First-principles data

When the reaction Mo(EtCp)2* + O* → Mo(cyclo[C(CH2CH2)CHCHCHCH])(EtCp)* + OH* on Mo(110) is calculated with harmonic transition-state theory on r2SCAN+rVV10//rev-vdW-DF2 (remark: the same calculation in rev-vdW-DF2 missed its lab check on barriers), the lg(kf/s⁻¹) at 200 °C, site-normalised, unit coverages is -2.8, the lg(kf/s⁻¹) at 300 °C, site-normalised, unit coverages is -0.2, the lg(kf/s⁻¹) at 400 °C, site-normalised, unit coverages is 1.7 and the log10 of the reverse rate constant in s⁻¹ at 300 °C, per site at unit coverages is 5.4. When the reaction Ti(N(CH3)2)3Cp(NH)* + H* → Ti(N(CH3)2)2Cp(NH)* + HN(CH3)2* on N/Ti-terminated TiN(100) is calculated with harmonic transition-state theory on RPBE//rev-vdW-DF2 (remark: a lower path, on which other bonds change too, may exist), the lg(kf/s⁻¹) at 200 °C, site-normalised, unit coverages is 5.7, the lg(kf/s⁻¹) at 300 °C, site-normalised, unit coverages is 6.9, the lg(kf/s⁻¹) at 400 °C, site-normalised, unit coverages is 7.7 and the log10 of the reverse rate constant in s⁻¹ at 300 °C, per site at unit coverages is -9.5.